{"formula": "Gd2NBr2", "sg": "R-3m", "xc": "r2SCAN+rVV10", "crystal density [g/cm3]": 7.05, "E_compound − E_competing phases [meV/atom]": -12, "E_coh per atom [eV per atom]": 5.21, "density of states at the Fermi level [per eV per atom]": 0.23}